Computed values

Q: What does DFT-r2SCAN give for the (510) surface plane of Pd-Au compound Pd3Au7 in C2/m?
A: The surface energy σ is 1.09 J m-2.

Q: What does DFT-r2SCAN give for the (-111) surface plane of CaRuO4 (calcium ruthenium oxide) in P-1?
A: The surface energy σ is 0.57 J m-2.

Task: estimate the DFT-r2SCAN result for the (10-10) surface plane of Co-Ni compound Co3Ni in P63/mmc.
Answer: surface energy σ 2.44 J m-2

Task: estimate the r2SCAN+rVV10 result for the (111) surface of NaCaP in F-43m (remark: may be polar).
Answer: surface energy σ 0.68 J m-2

Q: What does DFT-r2SCAN give for the (01-1) surface plane of Sn5S6 (tin sulfide) in P-1?
A: The surface energy σ is 0.17 J m-2.

Q: What does r2SCAN+rVV10 give for Tl8S3I2(001) surface in C2/m (remark: perhaps lowered by a distortion)?
A: The surface energy σ is 0.24 J m-2.

Task: estimate the DFT-r2SCAN result for the (010) surface of ScHf5N5 in C2/m.
Answer: surface energy σ 1.68 J m-2

Task: estimate the r2SCAN+rVV10 result for the (110) surface plane of Ca2HgSb (calcium mercury antimonide) in Amm2.
Answer: surface energy σ 0.73 J m-2

Task: estimate the r2SCAN+U+rVV10 result for the (101) surface of CrReOF5·4H2O in P21.
Answer: surface energy σ 0.59 J m-2

Task: estimate the r2SCAN+rVV10 result for wurtzite-derived MgGeN2(010) surface.
Answer: surface energy σ 2.06 J m-2

Q: What does r2SCAN+rVV10 give for the (0001) surface plane of TlDyS2 (thallium dysprosium sulfide) in R-3m?
A: The surface energy σ is 0.33 J m-2.

Task: estimate the r2SCAN+rVV10 result for the (110) surface plane of Zr-Ir compound Zr4Ir in I4/m.
Answer: surface energy σ 1.87 J m-2